Calculated properties

formula & symmetry & system & theory & remark & result \\
\hline
SiC & #216 & interstitial N at the core of the 90° Shockley partial dislocation with Si core atoms, Burgers vector 1/6⟨112⟩, line along ⟨110⟩, glide plane (111), core structure: glide set, with the double-period reconstruction, one defect per 12.3 Å of line & r²SCAN & not checked against measurements & Fermi level above the bulk VBM at which the defect at the core changes between charge states +1 and 0 1.51 eV; ε(+3/+1) − E$_{VBM}$ in the bulk 0.54 eV; ε(+1/0) − E$_{VBM}$ in the bulk 0.74 eV \\
AlN & #186 & Be interstitial at the c-type screw TD, [0001] Burgers vector, [0001] line, energetically preferred core among those found, defect–defect distance along the line 10.0 Å & r²SCAN & not checked against measurements & Fermi level above the bulk VBM at which the defect at the core changes between charge states +2 and +1 1.64 eV; Fermi level above the bulk VBM at which the defect at the core changes between charge states +1 and 0 1.78 eV; Fermi level above the bulk VBM at which the defect at the core changes between charge states 0 and -1 2.94 eV; ε(+2/+1) − E$_{VBM}$ in the bulk 3.00 eV; ε(+1/0) − E$_{VBM}$ in the bulk 3.88 eV \\
Si & Fd-3m & Co on Si's site at the Lomer edge dislocation, Burgers vector 1/2⟨110⟩, line along ⟨110⟩, glide plane (001), core structure: 5/7 ring, one defect per 15.4 Å of line & r²SCAN & not checked against measurements; the crystal between the cell's cores is strongly sheared & ε(+1/0) − E$_{VBM}$ in the bulk 0.19 eV; ε(0/-1) − E$_{VBM}$ in the bulk 0.49 eV \\
GaAs & #216 & Ga-site Ni at the Ga core of the 90° Lomer dislocation, Burgers vector 1/2⟨110⟩, line along ⟨110⟩, glide plane (001), core structure: 5/7 ring, one defect per 16.0 Å of line & r²SCAN & not checked against measurements; includes the potential of a charged line, which depends on the cell; the crystal between the cell's cores is strongly sheared & Fermi level above the bulk VBM at which the defect at the core changes between charge states +1 and 0 0.32 eV; Fermi level above the bulk VBM at which the defect at the core changes between charge states 0 and -1 0.32 eV \\